We ran HSE06 on the (11-20) facet of Sr$_2$PdAl [R3m] (4.4-Å-thick slab) and found that its computed energy gap is 0.0 eV.